1. NiAl in Pm-3m, Mn on Al's site at the antiphase boundary on (112), with a shift of 1/2[11-1]: r2SCAN (remark: not checked against measurements; this method probably overstates the magnetism) segregation energy at the site closest to the fault plane (negative = bound) -0.239 eV